Simulation summary

PBEsol predicts that As1 Bi4 Ga1 In4 (#160) has a formation energy of 0.07 eV/atom.
SevenNet-l3i5 (machine-learned potential) gives Al5 N3 O3 (#25) a formation energy of -2.08 eV/atom.
LDA gives Co1 La1 Sn6 (#123) (remark: doubtful: it includes the strain energy of another functional's geometry) a formation energy of -0.16 eV/atom.
r2SCAN predicts that Co1 Hf5 (#65) has a formation energy of -0.02 eV/atom.
r2SCAN gives As1 Bi1 Ga4 P1 Sb1 (#6) a formation energy of -0.22 eV/atom.
SCAN predicts that Mo2 V1 (#139) has a formation energy of -0.13 eV/atom.
PBEsol gives Sr2Mn4PbSi3 (Amm2) a formation energy of -0.20 eV/atom.
MS0 predicts that TaNi2Al3 (P4/mmm) (remark: doubtful: it includes the strain energy of another functional's geometry) has a formation energy of -0.56 eV/atom.
MS2 gives Bi1 La1 Rb2 S4 (#10) (remark: doubtful: it includes the strain energy of another functional's geometry) a formation energy of -1.44 eV/atom.
SG4 predicts that Bi1 Sb1 Sc2 Ti2 (#65) has a formation energy of -0.63 eV/atom.
WC predicts that Pt3 Ru1 Si4 Zr2 (#115) (remark: doubtful: it includes the strain energy of another functional's geometry) has a formation energy of -0.96 eV/atom.
r2SCAN gives ScZn3AlO6 (R3m) (remark: doubtful: it includes the strain energy of another functional's geometry) a formation energy of -2.54 eV/atom.